Simulation summary

Task: estimate the MACE-MPA-0 (machine-learned potential) result for B4 Mo1 Ta1 in Pmmm.
Answer: shear modulus (VRH average) 189.9 GPa and modulus of elasticity (Hill average) 461.9 GPa

Q: What does DFT-PBEsol give for Ta2NbN3 in Cm (+2% biaxial strain in the (001) plane)?
A: The lattice constant a is 7.810 angstrom, the b-axis length is 2.987 angstrom, the unit-cell edge length c is 5.772 angstrom, the ρ is 12.54 g/cm^3, the avg. NN distance rNN is 2.197 angstrom and the shortest bond length from Ta to its first coordination sphere is 2.188 angstrom.